crystal  space group  system  functional  remark  result
the gas-phase reaction BiMe2(OH) → BiMe2 + OH  -  -  a collision-limit estimate on ωB97M-V//PBE0-D3(BJ)  not checked against measurements  upper-bound log10 k(p→∞) at 200 °C, with k in s⁻¹ -15.9; upper-bound log10 k(p→∞) at 300 °C, with k in s⁻¹ -10.1; upper-bound log10 k(p→∞) at 400 °C, with k in s⁻¹ -6.1
amorphous mixed oxide of indium, gallium and zinc in the atomic proportions 1:3:6  -  Ga atom (neighbours O at 1.83, 1.83, 1.86 and 1.89 Å; nearest metal Zn at 2.74 Å; 4.77 Å from the defect) at an O vacancy (charge +1; the missing O was bonded to 2 Ga and 1 Zn; nearest metals Ga at 1.7 Å, Zn at 2.6 Å, Zn at 3.1 Å, Ga at 3.2 Å and Zn at 3.5 Å)  HSE06 on r²SCAN geometries  not checked against measurements; a learned potential made the glass; this method's Ga and In couplings were 30 to 70% too small in two measured radicals; the isotropic part lacks core polarization; this form is never the stable one in HSE06  ⁶⁹Ga isotropic hyperfine coupling constant 79.7 MHz; ⁶⁹Ga principal hyperfine coupling (smallest in magnitude) 77.0 MHz; ⁶⁹Ga hyperfine principal value (intermediate in magnitude) 77.1 MHz; largest-magnitude principal value of the ⁶⁹Ga hyperfine tensor 84.9 MHz
aqueous cleavage of the Si-H bond of Si-H at a corner of a ten-atom cage cut from silicon and capped with H, as on a (111) face (a cluster model of silicon) by HF  -  with 3 extra water molecules treated explicitly, 1 mol L⁻¹ etchant, direct pathway involving no adduct  PBE0-D3(BJ)/SMD//B3LYP-D4  this method missed its lab check  ΔG(separated reactants → reactant complex) at 25 °C 26.0 kJ/mol; ΔG‡ vs. separated reactants (Si–F formation, Si–H cleavage, 3 H transfers, 25 °C) 119.7 kJ/mol; ΔG_PC relative to isolated reactants (T = 25 °C) -9.4 kJ/mol
amorphous ternary oxide containing gallium and zinc in a mole ratio of 1 to 2  -  Zn atom (bonded to 5 O; to 4 O without the defect; 2.51 Å from the defect) at an O vacancy holding two H (charge +2; as one H on metal and a hydroxyl; the missing O was bonded to 1 Ga and 3 Zn; nearest metals Ga at 1.9 Å, Zn at 1.9 Å, Zn at 2.1 Å, Zn at 2.8 Å and Zn at 3.3 Å)  DFT (r2SCAN)  such values missed their lab check; a learned potential made the glass  C_Q(⁶⁷Zn) 17.2 MHz; EFG tensor asymmetry 0.18
B at the coincidence interface of Rh(111) with N-terminated wurtzite AlN(000-1)  -  one solute atom per 0.75 nm², matched at 4:3 surface cells, rotated by 30°, AlN strained by -0.1% and -0.1%  DFT (r2SCAN)  not checked against measurements; an idealized interface, with no sites tried inside the AlN  segregation energy from interstitial solution in bulk rhodium to the energetically most favourable site (negative if bound) -0.40 eV
t-phase ZrO2 (P42/nmc) doped with 3.12% Y (cation-site basis) and 1.56% F (anion-site basis)  -  fully relaxed, single Zr31YO63F SQS  r²SCAN+rVV10  -  effective coordination number of yttrium 7.5; average bond distance of Y to its bonded neighbors 2.278 Å; effective coordination number of zirconium 6.6; average bond distance of Zr to its bonded neighbors 2.155 Å; effective coordination number of oxygen 3.3; average bond distance of O to its bonded neighbors 2.157 Å
reaction Ru(EtCp)(dmpd)* → Ru(dmpd)* + (EtCp)* on Ru(0001) precovered with 3.8 NH per nm²  -  1.59 nm² cell, dmpd: 2,4-dimethylpentadienyl  optB88-vdW//rev-vdW-DF2  the same calculation in rev-vdW-DF2 missed its lab check on clean surfaces' barriers; the saddle is mainly another motion than the bond's breaking; the clean surface's value is doubtful  transition-state energy relative to that on the clean surface, both referenced to the gas phase 0.74 eV
diamond cubic elemental silicon  Fd-3m  (C_Si–F_i) defect complex, defect charge of -1  DFT (r2SCAN)  such values missed their lab check; one k-point can split like atoms by about 0.3 eV; the frozen core may make Si's shifts 10 to 20% too large  initial-state Si 2p BE shift vs. pristine bulk (one atom, 1.5 Å from defect center) 0.59 eV; initial-state Si 2p BE shift vs. pristine bulk (one atom, 1.6 Å from defect center) 0.50 eV; initial-state contribution to the Si 2p XPS binding-energy shift from the pristine crystal, averaged over 2 atoms 2.8 Å from the defect centre 0.29 eV; initial-state Si 2p core-level binding energy shift relative to the pristine crystal, averaged over 2 atoms at 3.1 Å from the defect center (lower value of 2 inequivalent site types at that distance) -0.46 eV; average initial-state Si 2p core-level shift (CLS, binding-energy scale) from pristine bulk for 2 atoms in the shell 3.1 Å from the defect center, higher in value of the shell's 2 environments -0.40 eV; initial-state contribution to the Si 2p XPS binding-energy shift from the pristine crystal, averaged over 2 atoms 3.5 Å from the defect centre -0.37 eV
sphalerite zinc monoselenide  -  point defect Ti_Zn  hybrid DFT (HSE06)  this method missed its lab check  max. stable charge state q 2 e; lowest stable charge state 0.00 e
antiparallel bilayer of WS2 on MoS2 sliding from AbA BaB to AbA CbC stacking  -  atomic planes listed from the bottom, A/B/C for anions, layers strained to share one in-plane unit cell  rev-vdW-DF2  not checked against measurements  lattice constant 3.167 Å; change in electrostatic potential difference across the slab (vacuum above minus vacuum below) -0.9 mV; switchable out-of-plane polarization P_2D (half the absolute change in dipole per area) 0.004 pC/m
fluorinated (-111)-oriented slab of monoclinic ZrO2 with 18.0 × 10¹⁴ fluorine atoms per cm²  -  reaction Zr(OCH3)2* + F* + Si(CH3)3(OCH3)(g) → Zr(OCH3)3* + SiF(CH3)3(g) at a top Zr atom (originally bonded to already come out onto the surface, 6.4 Å from its site, and has 6 F), reconstructed surface, 1.33 nm² cell  rev-vdW-DF2//r²SCAN+rVV10  not checked against measurements; includes a rearrangement of the surface; the surface has many rebuilt forms, and lower ones may exist; the surface is metastable, as it has a lower form  ΔE_uptake of the ligand -0.29 eV
Ga2O3 in the amorphous state  -  Ga atom (bonded to 5 O; 2.80 Å from the defect) at interstitial H (charge -1; as H on metal; nearest metals Ga at 1.6 Å, Ga at 2.1 Å, Ga at 2.8 Å, Ga at 2.8 Å and Ga at 3.5 Å)  HSE06 on r²SCAN geometries  such values missed their lab check; a learned potential made the glass; usually not the lowest form at this charge  ⁷¹Ga NMR quadrupolar coupling parameter C_Q -16.8 MHz
an SnS-type monolayer of SnTe  -  at +4% strain along the zigzag axis with the other axis held, relaxed from a polar start  DFT-LDA  not checked against measurements; the polar form is unstable; another form is lower than the polar one  absolute VBM position (referenced to the vacuum above) -4.233 eV; E_C − E_vac,top -3.879 eV
clean NiSi(010) (Pnma setting, b the shortest axis)  -  Cl atom (bonded to Hf, and to Si of the surface) of intact adsorbed HfCl4, at a coverage of 0.89/nm²  r²SCAN+rVV10  the thin slab distorts; the surface is metastable, as it has a lower form  interatomic distance between bonded Cl and Hf atoms 2.61 Å; chlorine–silicon bond distance to the surface 2.25 Å; z coordinate relative to the highest non-hydrogen atom of the slab without adsorbate 2.0 Å
ZrClBr + Cl⁻ channel of DEA to gaseous ZrCl2Br  -  -  ωB97M-V//ωB97X-D3(BJ)  not checked against measurements  thermodynamic threshold (T = 0 K) 1.67 eV
polar Pca2₁ Hf0.5Zr0.5O2 containing Pb on 6.25% of cation sites together with compensating O-site vacancies on 3.12% of O sites  -  stress-free, single Hf15Zr15Pb2O62 special quasirandom structure, collective polarization reversal through the nonpolar tetragonal intermediate  r²SCAN+rVV10  not checked against measurements; the tetragonal structure is distorted; the reversed state isn't stable  E_b to reach the tetragonal phase 42.5 meV per formula unit
H-covered AlN(0001) surface with (2×2) periodicity and N adatoms  -  reaction Al(CH3)3(g) + H* → Al(CH3)2* + CH4(g) (exchange with a surface group; the molecule's C atom bonds to the surface group's H atom, and the rest of the molecule stays on the surface) at a surface N adatom, periodic surface cell, 1.00 nm²  RPBE//r²SCAN+rVV10  not checked against measurements  transition-state energy relative to an intermediate 1.45 eV; relative energy of the transition state (zero = separated reactants) 0.86 eV; reverse barrier relative to an intermediate state 2.23 eV
CuAu-I Ga0.5Al0.5As  -  point defect Cr_i, ordered alloy  DFT (r2SCAN)  -  Q_Bader(Cr), q = +1 0.75 e; Q_Bader(Cr), q = 0 0.71 e
amorphous Si2N2O with surface coverages of 1.7 nm⁻² for NH2, 3.4 nm⁻² for OH and 3.4 nm⁻² for NH  -  reaction O-H* + Ge2H6 → O-GeH3* + GeH4, simulation cell cross-section 1.18 nm²  r²SCAN+rVV10  not checked against measurements; its edge-sharing tetrahedra may be unusually reactive; one patch of a glass that a learned potential made; the slab has a lower form  ΔE, separated reactants → adsorbed products -0.30 eV; net reaction energy with reactants and products at infinite separation -0.02 eV; by-product desorption energy 0.28 eV
methylated amorphous SiO2 with 2.8 Si-CH3/nm² and 1.4 OH/nm² (model of SiOCH)  -  Si2Cl6 adsorbed, simulation cell cross-section 1.45 nm²  transition-state theory on rev-vdW-DF2//r²SCAN+rVV10  not checked against measurements; one patch of a glass that a learned potential made; the slab may have a lower form  lg(k_des/s⁻¹), molecular desorption, T = 150 °C 12.2
amorphous mixed oxide of indium, gallium and zinc in the atomic proportions 2:1:1  -  O atom (bonded to 1 Ga and 2 Zn at 1.83 to 1.93 Å), non-defective cell, melt-quench realization 3  HSE06 on r²SCAN geometries  such values missed their lab check; a learned potential made the glass  oxygen-17 quadrupolar coupling C_Q 5.10 MHz
an isolated pair of neutral Ga and Ru atoms  -  lowest electronic state found, spin-unrestricted  scalar-relativistic r²SCAN  -  expectation value of S² at a separation of 1.3 Å 0.75; expectation value of S² at a separation of 1.4 Å 0.75; expectation value of S² at a separation of 1.5 Å 0.87; expectation value of S² at a separation of 1.6 Å 0.94; expectation value of S² at a separation of 1.8 Å 1.11; expectation value of S² at a separation of 2 Å 1.31
amorphous Si3N4 with surface densities of 4.3 NH2 and 4.3 NH per nm²  -  tetrakis(dimethylamido)hafnium adsorbed on a full inhibitor layer of pivalic acid (bound by tBuCOOH + NH2* → C5H9O2* + NH3; 3.4 per nm²), less one molecule per cell,, supercell area 1.16 nm², p_gas = 10 Pa  transition-state theory on rev-vdW-DF2//r²SCAN+rVV10  not checked against measurements; one patch of a glass that a learned potential made; the slab has a lower form; with estimated vibrations  log10 of the equilibrium fractional coverage by the intact molecule at 250 °C, ignoring reactions -9.2
gaseous BCl2(NH2)  -  name: aminodichloroborane  ωB97M-V//ωB97X-D3(BJ)  -  N 2p contribution to the hole orbital after ionisation without geometry relaxation 65 %; Cl 3p contribution to the hole orbital after ionisation without geometry relaxation 33 %; root-mean-square orbital radius r_rms of the electron removed by vertical ionization 1.7 Å
Re2C  P63/mmc  r2SCAN structure  LAK + Boltzmann transport with a constant mean free path  the same calculation in r2SCAN missed its lab check; so anisotropic that a polycrystal's value can lie far from the mean  Hall carrier density at 295 K from the absolute value of the average Hall coefficient 25.6 ×10²² cm⁻³; carrier Hall mobility normalised to a mean free path of 1 nm at 295 K 0.218 cm2/V·s
copper  Fm-3m  Ti-P complex formed by replacing two Cu atoms with one Ti and one P, supercell with 108 lattice sites  DFT (r2SCAN)  -  pair separation r(Ti–P) for the most stable structure identified 2.52 Å
IrAl  Pm-3m  free-standing 0.64 nm thick (110) film, 3 atomic layers, with 7.9 O atoms/nm² adsorbed in an ordered layer on the top face, 300 K, current along [1-10]  PBEsol + non-self-consistent spin-orbit coupling on rescaled r²SCAN geometries  not checked against measurements  Sharvin conductance per width G_Sh/W at a Fermi-level offset of -0.2 eV 3.66 G₀/nm; Sharvin conductance per width G_Sh/W at a Fermi-level offset of -0.1 eV 3.56 G₀/nm; Sharvin conductance per width G_Sh/W at a Fermi-level offset of +0.1 eV 3.49 G₀/nm; Sharvin conductance per width G_Sh/W at a Fermi-level offset of +0.2 eV 3.31 G₀/nm
Rh(111)/VSi2(0001) (fcc/C40) heterointerface  -  ordered bottom → top, 3:1 lateral supercell, strained ≤1.4%, close-packed directions in parallel  r²SCAN + Landauer transport  this method missed its lab check on sharp joins of pure metals; an idealized interface  resistance–area product (RA) 2.07 fΩ m²; average reflection probability R for electrons incident from the lower Rh side 87.8 %; average electron reflection probability on incidence from the upper VSi2 26.8 %; area-normalized Landauer conductance 0.2762 ×10¹⁵ S/m²
the reaction RuCl(CO)* → RuCl* + CO* on Al-terminated RuAl(100) precovered with 5.6 C per nm²  -  1.07 nm² cell  rev-vdW-DF2  this method missed its lab check on clean surfaces' barriers; the surface itself rearranges; the layer rearranges into a higher form than its reference, and a lower one may exist; the barrier may be too high, as the path starts above the reactants' lowest state; the barrier may be too low, as DFT didn't follow the whole path  forward barrier E_a,fwd, referenced to the adsorbed reactant 1.50 eV; reverse reaction barrier with respect to separately adsorbed products 1.22 eV
Si-N bond breaking by F⁻(aq) in SiCN modeled as a Si(NH2)3-N(CH3)SiH3 cluster  -  with 3 extra explicit water molecules and 1 M etchant, via an associative route  ωB97M-V/C-PCM//B3LYP-D4  this method missed its lab check; ωB97M-V's Si-N barriers are far below those from measured etch rates  maximum Gibbs energy rise from the reactants or any minimum to a later transition state at 25 °C 84.7 kJ/mol; log₁₀(k_TST/s⁻¹) per bond (25 °C, [etchant] = 1 M) -2.0
CF2CCl + F⁻ channel of DEA to gaseous C2F3Cl  -  parent molecule: chlorotrifluoroethylene  r²SCAN-D4//ωB97X-D3(BJ)  not checked against measurements  thermodynamic threshold (T = 0 K) 1.62 eV
cubic BAs  F-43m  Mg on B's site, in the growth that favours it most, with chemical potentials relative to the elements of -1.51 eV for Mg and -0.24 eV for B  r²SCAN with HSE06 band edges  not checked against measurements  E_f(q = -1, E_F = E_VBM) 4.65 eV; formation energy (E_F = E_g/2) 3.73 eV